Calculated properties

A Br atom (bonded to 3 Ru of the surface) of adsorbed atomic Br on H/Ru(0001) (1 ML, fcc hollow) (surface concentration Γ = 0.99 nm⁻²) was studied in RPBE ΔSCF on r²SCAN+rVV10 geometries (remark: not checked against measurements; a bond of the surface opens), where its core-level Br 3d5/2 binding-energy shift (relative to Br bonded to H in gaseous HBr, after adding the adsorbate-free surface's work function) equals -3.47 eV.
Within r²SCAN ΔSCF on r²SCAN+rVV10 geometries, a Br atom (in Br3Si; bonded to Si, and to Cu of the surface; one of 2 alike) of reacted SiBr4 (split into Br3Si (on Cu) and Br (on Cu)) on bare Cu(111) (coverage 1.14 per nm²) (remark: not checked against measurements; other products may be lower) is found to have a core-level Br 3d5/2 binding-energy shift (relative to Br bonded to Si in gaseous SiBr4, after adding the adsorbate-free surface's work function) of -2.65 eV, an initial-state part of the Br 3d5/2 shift (relative to Br bonded to Si in gaseous SiBr4, after adding the adsorbate-free surface's work function) of -0.02 eV and a final-state (screening) part of the Br 3d5/2 shift (relative to Br bonded to Si in gaseous SiBr4, after adding the adsorbate-free surface's work function) of -2.63 eV.